DFT results

Task: estimate the GGA-PBE result for ThPtAs (space group P63/mmc, no. 194).
Answer: E_f -1.2 eV atom⁻¹

Q: What does r²SCAN give for WReO5(OH) (space group Pm, no. 6)?
A: The net magnetic moment μ is 0.0 μ_B/atom.

Task: estimate the HSE result for Cs2BiSbO4 (space group C2, no. 5).
Answer: computed bandgap 3.3 eV

Task: estimate the r²SCAN result for BiCuW2O8 (space group P-1, no. 2).
Answer: E_f -1.9 eV atom⁻¹

Q: What does GGA-PBE give for Na2NiO2 (space group Immm)?
A: The D_calc is 3.59 g/cm³ and the E_coh is 3.82 eV atom⁻¹.

Task: estimate the HSE result for wolframite-type ZnWO4.
Answer: computed bandgap 4.4 eV

Task: estimate the r²SCAN+rVV10 result for HgMnBr4 (space group R-3m).
Answer: volume 28 Å3/atom

Task: estimate the GW (G0W0 from r²SCAN) result for Na5VO4(SO4) (space group P21, no. 4) (start: r²SCAN).
Answer: computed bandgap 7.5 eV